Computed values

At the r2SCAN on HSE06 geometries level, the H-H pair (H_i–H_i) in rutile (titanium dioxide) (charge 0, spin 1, about C1 symmetry, nucleus: Ti with 6 O at 1.99 to 2.04 Å, 5.46 Å from the atom with the most spin) (remark: hardly checked against measurements for such a metal; much of the isotropic part may be the PAW potential's error; the orbital term is left out, and may be large; in a test radical the isotropic part was over 25% off the all-electron value) shows a ⁴⁷Ti isotropic hyperfine coupling constant of 4.30 MHz.